DFT results

molybdenum dioxide (MoO₂) (space group I4₁/amd) / r²SCAN+U / bulk modulus B 181 GPa
LaO(O₂) (space group Cmcm) / r2SCAN meta-GGA / bulk modulus B 98 GPa